Calculated properties

According to r2SCAN, Ag2MgPdF6 (C2/m) has a nearest neighbours (Mg–F) of 1.93 Å, a nearest neighbours (Pd–F) of 1.97 Å and a nearest neighbours (Ag–F) of 2.29 Å.

According to r2SCAN+rVV10, Rb4OF2 (Pbam) has a nearest neighbours (Rb–O) of 2.65 Å and a nearest neighbours (Rb–F) of 2.83 Å.

At the r2SCAN level, Na3Li3MgCl8 (R-3m) shows a nearest neighbours (Mg–Cl) of 2.51 Å, a nearest neighbours (Li–Cl) of 2.60 Å and a nearest neighbours (Na–Cl) of 2.76 Å.

According to r2SCAN+U+rVV10, K3V2Cl7 (I4/mmm) has a nearest neighbours (V–Cl) of 2.46 Å and a nearest neighbours (K–Cl) of 3.06 Å.

At the r2SCAN level, Ir2MnAl (P4/mmm) shows a nearest neighbours (Ir–Al) of 2.58 Å and a nearest neighbours (Ir–Mn) of 2.65 Å.

According to r2SCAN, Li2ScUS4 (P2/m) has a nearest neighbours (Sc–S) of 2.62 Å, a nearest neighbours (Li–S) of 2.64 Å and a nearest neighbours (U–S) of 2.75 Å.

According to r2SCAN, Zn2Te3O7(TeO3) (Pnma) has a nearest neighbours (Te–O) of 1.88 Å and a nearest neighbours (Zn–O) of 2.04 Å.

At the r2SCAN level, Sc5MgIn3 (P63/mcm) shows a nearest neighbours (Sc–In) of 2.91 Å, a nearest neighbours (Mg–Mg) of 3.11 Å and a nearest neighbours (Sc–Sc) of 3.11 Å.

At the r2SCAN level, V4Cr5Al (P4/mmm) shows a nearest neighbours (V–Cr) of 2.54 Å and a nearest neighbours (Cr–Al) of 2.64 Å.

At the r2SCAN level, Ca2Rh2Cu (Immm) shows a nearest neighbours (Rh–Cu) of 2.54 Å and a nearest neighbours (Ca–Rh) of 2.98 Å.

According to r2SCAN, La3Ge5 (Fdd2) has a nearest neighbours (Ge–Ge) of 2.50 Å and a nearest neighbours (La–Ge) of 3.14 Å.

According to r2SCAN, calcium magnesium oxide (CaMgO2) (Pnma) has a nearest neighbours (Mg–O) of 2.02 Å and a nearest neighbours (Ca–O) of 2.36 Å.